With PET-OMat-S (machine-learned potential), we obtain for Al6RhNiW4 (space group No. 164) a compression modulus of 180 GPa. Calculations on rutile-type NiF2 with PBEsol+DMFT (remark: not the ground state) yield a largest lasting magnetic moment of any d shell in the paramagnetic regime of 1.933 Bohr magnetons and a maximum instantaneous local moment of a d shell of 1.949 Bohr magnetons.